Calculated properties

* amorphous ZrF4, reaction Zr(CH3)3* + F* + CH4(g) → Zr(CH3)4* + HF(g) at a top Zr atom (originally bonded to 6 F), 1.39 nm² cell: rev-vdW-DF2//r²SCAN+rVV10 (remark: not checked against measurements; one site of one small amorphous model) ΔE of ligand uptake 3.51 eV
* beta-trisilicon tetranitride (P63/m, #176), P_Si-V_N pair, N site with 3 Si ligands, mean bond length 1.74 Å, net spin moment 0 μB when the charge is 0 and 1 μB when it is -1: hybrid DFT (HSE06) (remark: one charge is never the lowest (negative U)) (-1/0) level relative to the valence band maximum 4.28 eV, (-1/0) level's depth below the conduction band minimum 1.49 eV
* short-circuited Al(001)/PbTiO3(001)/Al(001) capacitor with a tetragonal P4mm film, 16 cation planes thick, ending in TiO2 below and PbO above, fcc Al strained to fit the film, abrupt single-domain model, polarized toward the top interface: r²SCAN+rVV10 (remark: not checked against measurements; carriers spilled into the film in r2SCAN+rVV10, so barriers and fields reflect a pinned band edge, not the interface) Ez in the film (+z along the out-of-plane polarization) 1.7 MV/cm
* non-crystalline In–Ga–Zn oxide with [In]:[Ga]:[Zn] = 2:1:2, Ga atom (bonded to 4 O; 3.82 Å from the defect) at an O vacancy (charge 0; the missing O was bonded to 1 In, 1 Ga and 1 Zn; nearest metals Ga at 1.6 Å, In at 1.6 Å, Zn at 2.0 Å, In at 3.3 Å and Zn at 3.4 Å): HSE06 on r²SCAN geometries (remark: such values missed their lab check; a learned potential made the glass) ⁷¹Ga quadrupolar coupling constant C_Q 28.9 MHz
* reaction WCl5(g) + 5/2 CH3CH(CH3)OH(g) → W(s) + 5/2 CH3C(CH3)O(g) + 5 HCl(g): rev-vdW-DF2 (remark: this method missed its lab check, putting depositions too far uphill) ΔE_rxn (electronic) 2.54 eV, thermodynamic driving force as ΔG of reaction at 200 °C, each gas at 1 bar -0.82 eV, thermodynamic driving force as ΔG of reaction at 300 °C, each gas at 1 bar -1.39 eV, thermodynamic driving force as ΔG of reaction at 400 °C, each gas at 1 bar -1.97 eV
* clean cubic TaN(100) in a distorted geometry, C atom (bonded to 3 C) of intact adsorbed Ru(EtCp)2, adsorption density 0.65 nm⁻²: PBEsol ΔSCF on r²SCAN+rVV10 geometries (remark: its lab check passed, but had no case like this; the thin slab distorts; the surface is metastable, as it has a lower form; a lower magnetic state wasn't used; partly dissociated, with a bond stretched by over 18%; the slab is probably too thin, so it may be 0.4 eV off; a bond of the surface opens) C 1s BE (vs. EF, one-point calibration to experiment) 284.28 eV
* trigonal yttrium oxide fluoride, Fe_Y defect: hybrid DFT (HSE06) (remark: less sure for a partly filled d or f shell; the host's gap may be too narrow; this method missed its lab check) (-1/0) level relative to the valence band maximum 3.65 eV, (-1/0) level's depth below the conduction band minimum 2.99 eV, (-2/-1) level relative to the valence band maximum 5.92 eV, (-2/-1) level's depth below the conduction band minimum 0.71 eV
* 4H-carborundum, Hg_Si defect, 4H polytype, charge +1, spin 3/2, on the hexagonal site of Si, about C3v symmetry, nucleus: C with 4 Si at 1.88 to 1.89 Å, 2.87 Å from the atom with the most spin, mean of 6 alike: r²SCAN on HSE06 geometries (remark: in a test radical the isotropic part was over 25% off the all-electron value) isotropic HFCC for ¹³C 5.22 MHz, b(¹³C) (where A∥ = a + 2b) 2.21 MHz
* rutile tin(IV) oxide, Zn_Sn-H_i pair, charge -1, C1 symmetry, atom: the defect's H, with 1 O as neighbours: DFT (r2SCAN) on-site force constant along the stiffest axis (all other atoms fixed) 40.6 eV/Å², on-site force constant along the intermediate principal axis (all other atoms fixed) 4.36 eV/Å², on-site IFC (softest axis, other atoms fixed) 1.81 eV/Å², harmonic ZPE(H) − ZPE(D) 90 meV
* hydroxylated wurtzite ZnO(0001), with 5.6 bridging OH per nm², B atom (bonded to 3 F, and to O of the surface) of intact adsorbed BF3, coverage 0.92 per nm²: r²SCAN ΔSCF on r²SCAN+rVV10 geometries (remark: not checked against measurements; the slab has an unscreened polarization field; a bond of the surface opens) B 1s binding energy shift relative to B bonded to 3 F in gas-phase BF3 -5.68 eV, initial-state component of the B 1s binding energy shift with respect to B coordinated by 3 F atoms in gaseous BF3 -3.19 eV, B 1s BE shift due to final-state effects, referenced to B with 3 bonded F neighbors in BF3 vapor -2.49 eV
* Cu (Fm-3m), Y migration by the vacancy mechanism, on Cu's site, paired with a vacancy of Cu: DFT (r2SCAN) (remark: this method missed its lab check on differences between solutes) intrinsic diffusion activation energy (equilibrium vacancies) 1.29 eV, activation energy for diffusion with a frozen-in vacancy concentration 0.13 eV
* clean TiN(100), C atom (in C4H10Al; bonded to 3 H and C; one of 2 alike) of the adsorbed product of the step AlEt3 → AlEt2* + Et*, adsorption density 0.86 nm⁻²: PBEsol ΔSCF on r²SCAN+rVV10 geometries (remark: not checked against measurements; the product may have lower forms; the hole is probably overscreened in this small cell) core-level C 1s binding-energy shift (relative to C bonded to 3 H and C in gaseous AlEt3, after adding the adsorbate-free surface's work function) -2.10 eV
* α-cristobalite SiO2(101) surface with 4.9 single silanol groups per nm², band of the Si-O stretch of OH bonded to Hf and Si (one mode per cell) at the reacting site after the step Hf-O-H* + GaMe3 → Hf-O-GaMe2* + CH4 (earlier: HfCl4 binds at O-H and loses Cl as HCl, then H2O replaces the grafted group's Cl with OH, releasing HCl (three times)), cell covering 1.6 square nanometres: rev-vdW-DF2 (remark: the product may have lower forms) ⟨d⟩ of the stretching bonds 1.683 Å
* baddeleyite (zirconium(IV) oxide), F_O-Nb_Zr pair, charge +1, spin 1/2, on the O site with 3 Zr at a mean 2.09 Å, about C1 symmetry, nucleus: Zr with 7 O at 2.05 to 2.31 Å, 3.5 Å from the atom with the most spin: hybrid DFT (HSE06) (remark: hardly checked against measurements for such a metal; the isotropic part is numerically unsure by about 3 MHz; the isotropic part lacks core polarization) smallest-magnitude principal value of the ⁹¹Zr hyperfine tensor -4.20 MHz, A(⁹¹Zr) principal value (middle in magnitude) -4.83 MHz, A(⁹¹Zr) principal value (largest in magnitude) -5.67 MHz
* (Ga, Gd) co-doped layered hexagonal AlN with 4.17% Ga and 4.17% Gd on the cation sites, layers held flat, relaxed lattice parameters and positions (zero stress), one Al44Ga2Gd2N48 SQS, no configurational averaging: DFT (r2SCAN) (remark: not checked against measurements) unit-cell parameter a 3.327 Å, lattice constant c 4.227 Å
* polar orthorhombic (Pca21) Hf0.5Zr0.5O2 with Ga on 3.12% of the cation sites and F on 1.56% of the anion sites, stress-free, one quasi-random Zr16Hf15GaO63F cell: DFT (r2SCAN) (remark: not checked against measurements) Hill-averaged bulk modulus 205 GPa, Hill shear modulus, GH 106 GPa
* ordered Hf0.5Zr0.5O2 (Pc, #7), Sc_Hf-Sc_Hf pair, polar orthorhombic phase, Hf and Zr in alternate (001) planes, charge -1, spin 1/2, about C1 symmetry, nucleus: O with 1 Hf at 2.02 Å, 1 Zr at 2.12 Å and 1 Sc at 2.16 Å, 2.68 Å from the atom with the most spin: r²SCAN on HSE06 geometries (remark: this charge is never the stable one) spin density integrated over the atom's Voronoi cell 0.059 electrons
* clean AlN(10-10), surface Al atom (bonded to 3 N, and to O of the adsorbate; 0.1 Å above the adsorbate-free surface's top heavy atom) beside intact adsorbed hexafluoroacetylacetone (enol), adsorption density 1.08 nm⁻²: HSE06 ΔSCF on r²SCAN+rVV10 geometries (remark: its lab check passed, but had no case like this; at best metastable, as a reacted form is lower) Al 2p3/2 core-level shift with respect to the substrate line 1.09 eV
* θ-aluminum(III) oxide, Mg_Al-Mg_Al pair, global-minimum configuration found for each charge state: HSEsol (remark: the pair may not be bound; the supercell may bias an open shell's anisotropy; not checked against measurements) min eig(Pij), elastic dipole tensor, q = -1, EF − E_VBM = 0 (positive for expansion) 12.0 eV, middle of the three eigenvalues of the elastic dipole P, charge state q = -1, Fermi level pinned at the VBM, P > 0 for expansion 13.4 eV, largest principal elastic dipole component, q = -1, Fermi level referenced to and set at the VBM (positive sign for lattice dilation) 18.7 eV
* baddeleyite-type hafnium(IV) oxide, F_O-Lu_Hf pair, charge -1, spin 1/2, on the O site with 3 Hf at a mean 2.08 Å, about C1 symmetry, nucleus: Hf with 7 O at 2.04 to 2.24 Å, 3.53 Å from the atom with the most spin: r²SCAN on HSE06 geometries spin density integrated over the atom's Voronoi cell 0.012 electrons
* RuAl (Pm-3m), Si migration by the vacancy mechanism, starting from Si on Ru's site and a vacancy of Ru, whose lowest pair has Si moved to Al's site, rich limits set by the pure elements or spontaneous vacancies, ignoring other compounds: PBEsol on r²SCAN geometries (remark: the same calculation in r2SCAN missed its lab check; diffusion in real samples may be far faster) activation energy for diffusion including vacancy formation in the ruthenium-rich limit 2.71 eV, activation energy for diffusion including vacancy formation in the aluminum-rich limit 1.46 eV
* CHCCHCCF2 adsorbed on Al/Cu-terminated θ-CuAl2(101): detailed balance with unit sticking on optB88-vdW//rev-vdW-DF2 (remark: the same calculation in rev-vdW-DF2 missed its lab check on binding energies) log10 of the desorption rate constant in s⁻¹ at 200 °C -13.4, log10 of the desorption rate constant in s⁻¹ at 300 °C -7.5, log10 of the desorption rate constant in s⁻¹ at 400 °C -3.5
* product complex of the gas-phase ligand exchange Rh(Me-amd)(CO)2 + Al(CH3)3 → Rh(CH3)(CO)2 + Al(Me-amd)(CH3)2, singlet; Me-amd: N,N'-dimethylacetamidinate: ωB97M-V//ωB97X-D3(BJ) (remark: not checked against measurements) ΔH(298 K) relative to separated reactants -153.4 kJ mol⁻¹
* molybdenum mononitride (Pnma, #62), Au diffusion via vacancies, Mo-site substitution plus Mo vacancy, b < c < a cell convention: optB86b-vdW on r²SCAN geometries (remark: not checked against measurements; the perfect host can distort, which makes this less sure; a structure wasn't relaxed in its final electronic state; activation energies built on it missed their lab check) migration barrier Em (∥ [010]) 3.38 eV, upper limit of the migration energy within the (001) plane 3.55 eV, upper bound on the 3D migration barrier 3.60 eV, energy of the highest solute–vacancy exchange transition state above the lowest-energy solute–vacancy pair 3.38 eV